Formula & Symmetry & Case & Method & Remark & Result \\
\hline
GaAs & - & (110)-plane biaxial strain: -0.75% & LDA & - & lowest optical phonon at the zone centre (negative if imaginary) 274.2 cm⁻¹ \\
PbGe3 & No. 156 & at the lattice parameters of SnGe3 & LAK & - & density of states within about 0.4 eV of the Fermi level 0.122 states/eV per atom \\
Nb9Co4Ge & No. 140 & - & PBE & - & formation energy -0.18 eV per atom \\
Rb2CuBiF6 & No. 123 & - & PET-MAD-S 1.6 (machine-learned potential) & - & elastic constant C44 11.66 GPa \\
Pt2PdNiGe4 & No. 6 & under 6 GPa & PBE & - & volume 15.4 Å³ per atom \\
NiSi2 & No. 139 & - & GFN1-xTB (tight binding) & doubtful: it relaxed to a cell whose proportions differ from the given one's by over 8% & energy relative to the fluorite structure 159.9 meV/atom \\
LaC6 & No. 194 & - & PBEsol & - & lowest optical phonon at the zone centre (negative if imaginary) 72.17 cm⁻¹ \\
MoSnSSe3 & - & 2D sheet & r2SCAN+SOC & doubtful & work function 5.37 eV \\